Computed values

At the HSE06 ΔSCF on r²SCAN geometries level, a F dopant on an O site adjacent to a Mg dopant on an Al site in rhombohedral perovskite lanthanum aluminium oxide (charge 0, atom: F with 1 Al at 1.94 Å, 1 Mg at 2.02 Å and 4 La at 2.59 to 2.91 Å, part of the defect) (remark: such values missed their lab check, which had only other elements) shows a F 1s XPS chemical shift vs. F on the O site (q = +1) of -0.17 eV. According to PBEsol ΔSCF on r²SCAN+rVV10 geometries, a C atom (in C4H10O3P; bonded to 2 H, C and P) of reacted BuPO3H2 (split into C4H10O3P (on Hf) and H (on O)) on HfO2 (amorphous, 6.7 surface OH per nm²) (adsorption density 0.42 nm⁻²) (remark: its lab check passed, but had no case like this; one small patch, and a learned potential made the glass; other products may be lower) has a C 1s core-level binding energy (CLBE, from the surface's pre-adsorption vacuum level, aligned to one measured peak) of 289.49 eV. At the r²SCAN + T-matrix and Boltzmann transport level, a Ce dopant on a Zn site in IGZO [R3m] (modeled as ordered, 1 x 10^20 defects per cm^3 of charge +2, ignoring phonon scattering by free carriers, mean over all directions) (remark: this method missed its lab check on dopants that give free carriers; the defect's scattering is probably a little low; the real, disordered material conducts heat much less well; probably a little high, from the phonon mesh) shows a reduction in lattice thermal conductivity at 300 K of 42 % and a defect contribution to the thermal resistivity at 300 K of 30 m K/kW. According to r²SCAN, a Nb dopant on an Al site in ordered Sc0.125Al0.875N [Cm] (ordered alloy, Wyckoff position 2a, coordinated by 4 N at an average distance of 1.91 Å) has a distance between Nb and its nearest neighbor N in the -2 charge state of 2.10 Å and an off-centre displacement of the Nb atom at charge -2 of 0.54 Å. At the PBEsol ΔSCF on r²SCAN+rVV10 geometries level, an O atom (in C5H10O2; bonded to H and C; donating an H bond to O) of reacted tBuCOOH (turned into C6H13O2 (with CH3 from the slab, on Si)) on a-SiO2 with 2.1 OSiMe3/nm² and 2.1 OH/nm² (adsorption density 0.69 nm⁻²) (remark: its lab check passed, but had no case like this; one small patch, and a learned potential made the glass; the surface is metastable, as it has a lower form; other products may be lower) shows an O 1s core-level binding energy (CLBE, from the surface's pre-adsorption vacuum level, aligned to one measured peak) of 537.09 eV and an O 1s chemical shift referenced to the substrate's own O 1s line of -0.46 eV. At the PBEsol ΔSCF on r²SCAN+rVV10 geometries level, an N atom (in a molecule with no bond to the surface; bonded to 3 Si) of intact adsorbed trisilylamine on amorphous Al2O3 with 7.2 OH per nm² (coverage 0.90 per nm²) (remark: not checked against measurements; one small patch, and a learned potential made the glass; the surface is metastable, as it has a lower form) shows a N 1s binding energy shift relative to N bonded to 3 Si in gas-phase SiH3(NSi2H6) of -1.33 eV. According to LAK on r²SCAN geometries, an O atom (bonded to 1 In and 2 Ga; 3.00 Å from the defect) at interstitial H (charge +1; as a hydroxyl; nearest metals In at 2.6 Å, In at 2.8 Å, In at 2.8 Å, Ga at 3.3 Å and In at 3.6 Å) in a-In-Ga-O (cation ratio In:Ga = 2:1) (remark: such values missed their lab check; a learned potential made the glass) has a NQCC C_Q for ¹⁷O of 4.57 MHz. According to DD-PBE0 on HSE06 geometries, a Mg dopant on a Zr site adjacent to a Ta dopant on a Zr site in monoclinic zirconium(IV) oxide [P2_1/c] (charge -2, spin 1/2, about C1 symmetry, nucleus: Ta with 7 O at 2.00 to 2.25 Å, part of the defect and with the most spin) (remark: transition-metal guests' couplings missed their lab check; much of the isotropic part may be the PAW potential's error; the PAW potential made test molecules' isotropic parts too large; the orbital term is left out, and may be large; the isotropic part lacks core polarization) has an isotropic hyperfine interaction parameter for tantalum-181 of -484 MHz.